DFT results

Task: estimate the HSE06-D3(BJ)//r2SCAN+rVV10 result for the reaction N-H* + B(OEt)3 → N-B(OEt)2* + EtOH (first ligand exchange) on β-Si₃N₄(0001) terminated with 6.0 NH₂ and 6.0 NH groups per nm² (lateral cell size 1.50 nm²).
Answer: lowest unoccupied level of the slab (after the step, with any gaseous product gone, relative to vacuum) -0.77 eV

Q: What does HSE06-D3(BJ)//r2SCAN+rVV10 give for the etch step *Al + *OH + HF(g) → *Al-F + H2O(g) (HF turning OH into H2O; once the site has reacted with 1 HF) on bare (11̄02)-oriented α-Al₂O₃ surface (1.22 nm² slab model)?
A: The lowest unoccupied level of the slab (after the step, with any gaseous product gone, relative to vacuum) is -3.17 eV.

Task: estimate the r2SCAN+rVV10 result for the etch step (*Ge)GeH2Cl + HCl(g) → *GeH + GeH2Cl2(g) (HCl breaking the last Ge-Ge back bond) on H/Ge(111) at a coverage of one H on every top-layer Ge atom (1.25 nm² slab model) (remark: its k-points omit Γ, so the gap may be too wide).
Answer: lowest unoccupied level of the slab (after the step, with any gaseous product gone, relative to vacuum) -3.20 eV

Task: estimate the HSE06-D3(BJ)//r2SCAN+rVV10 result for the reaction O-SnBr3* + NH3 → O-SnBr2(NH2)* + HBr (co-reactant's ligand exchange; following O-H* + SnBr4 → O-SnBr3* + HBr; the grafted Sn is bonded to one O of the surface) on (101) face of α-cristobalite (SiO₂) bearing 4.9 single silanols (≡Si–OH) per square nanometre (lateral cell size 1.63 nm²).
Answer: lowest unoccupied level of the slab (after the step, with any gaseous product gone, relative to vacuum) -3.08 eV